Computed values

## HgAg$_{2}$SiTe$_{2}$S$_{2}$ [C2]
r2SCAN+rVV10 results
net magnetic moment μ: 0.00 μB per atom

## GaMgAgTe$_{3}$ [C222]
r2SCAN+rVV10 results
enthalpy of formation: -0.52 eV atom⁻¹

## RuTi$_{15}$S$_{32}$ [R$\bar{3}$m]
r2SCANh results
remark: the magnetic order is undecided
net magnetic moment μ: 0.03 μB per atom

## ZrO2 [P42/nmc], interstitial Ni
r2SCAN, against HSE06's band edges results
donor transition level below the conduction band minimum: 1.40 eV
ionisation energy of the defect's deepest level with respect to the closer band edge: 2.24 eV

## Ag$_{2}$Mg$_{2}$Li [Cmcm]
r2SCAN results
net magnetic moment μ: 0.00 μB per atom

## PtSi$_{29}$N$_{40}$ [P1]
r2SCAN results
bulk modulus B: 242 GPa

## BaTeSe$_{2}$ [Pm], V$_{Te}^{0}$ center
r2SCAN+rVV10 results
change in net magnetic moment per vacancy: 0.00 μ_B

## Sr$_{6}$CdHfB$_{6}$O$_{18}$ [R$\bar{3}$], V$_{O}^{0}$ center
r2SCAN results
change in net magnetic moment per vacancy: 0.00 μ_B

## Sn$_{2}$BeMgAs$_{4}$ [I$\bar{4}$]
r2SCAN+rVV10 results
crystallographic density D$_{x}$: 4.82 g/cm³
energy above the lowest-energy combination of other phases: 23 meV atom⁻¹
E$_{coh}$: 3.41 eV atom⁻¹

## Sb4Se3S3 [Pmc21], (001) surface
r2SCAN+rVV10 results
surface formation energy: 0.23 J/m²

## AlPdTh [P$\bar{6}$2m], V$_{Th}^{0}$ center, under thorium-rich conditions
LDA results
E$_{form}$: 3.09 eV

## Al$_{3}$ZnCu$_{6}$ [P2$_{1}$/m], (10$\bar{4}$) surface plane
r2SCAN results
surface formation energy: 1.38 J/m²

## Mg2SeS [P-4m2]
HSE06 results
calculated smallest valence-to-conduction band separation at the same k-point: 3.84 eV

## AlAg$_{3}$ [P4/nmm]
r2SCAN results
elastic shear modulus: 23 GPa
E: 64 GPa

## Ga$_{6}$NiCa [P4/mmm]
r2SCAN results
crystallographic density D$_{x}$: 6.10 g/cm³
energy above the lowest-energy combination of other phases: 3 meV atom⁻¹
E$_{coh}$: 3.37 eV atom⁻¹
N(E$_{F}$): 0.25 per eV per atom

## Bi$_{4}$GeTe$_{6}$S [P$\bar{3}$m1], (0001) surface plane
RPBE results
DFT-RPBE adsorption energy E$_{ads}$ of H: 0.72 eV